First-principles data

At the ωB97M-V//ωB97X-D3(BJ) level, the gas-phase dissociative electron attachment e⁻ + GaF3(NCMe) → GaF2(NCMe)⁻ (as loosely held pieces) + F (NCMe: acetonitrile) (remark: not checked against measurements) shows a thermodynamic threshold (T = 0 K) of 2.63 eV.

According to r2SCAN-D4//ωB97X-D3(BJ), the YCl⁺ + O + 2e⁻ channel in electron ionization of gaseous YOCl (remark: not checked against measurements) has a thermodynamic threshold (T = 0 K) of 13.32 eV.

According to CCSD(T)//ωB97X-D3(BJ), the gas-phase dissociative ionization e⁻ + tBuF → CH3CFCH3⁺ + CH3 + 2 e⁻ (parent molecule: tert-butyl fluoride) has a thermodynamic threshold (T = 0 K) of 10.99 eV.

At the CCSD(T)//ωB97X-D3(BJ) level, the gas-phase dissociative electron attachment e⁻ + In(AsH3) → In⁻ + AsH3 (remark: not checked against measurements; an atom's spin-orbit lowering may be too small) shows a thermodynamic threshold (T = 0 K) of -0.32 eV.

At the PBE0-D3(BJ)//ωB97X-D3(BJ) level, the gas-phase dissociative ionization e⁻ + TaF5(py) → TaF4(py) + F⁺ + 2 e⁻ (py: pyridine) (remark: not checked against measurements) shows a thermodynamic threshold (T = 0 K) of 23.58 eV.

At the ωB97M-V//ωB97X-D3(BJ) level, the gas-phase dissociative electron attachment e⁻ + AlMe2(NSi2H6) → AlMe(NSi2H6) + CH3⁻ (remark: not checked against measurements) shows a thermodynamic threshold (T = 0 K) of 3.62 eV.

At the PBE0-D3(BJ)//ωB97X-D3(BJ) level, the gas-phase dissociative electron attachment e⁻ + Rh(SiH3)(CO)2 → Rh(CO)2⁻ + SiH3 (remark: not checked against measurements) shows a thermodynamic threshold (T = 0 K) of 0.77 eV.

At the r2SCAN-D4//ωB97X-D3(BJ) level, the gas-phase dissociative electron attachment e⁻ + SiF3I → SiF3 + I⁻ (remark: not checked against measurements) shows a thermodynamic threshold (T = 0 K) of 0.30 eV.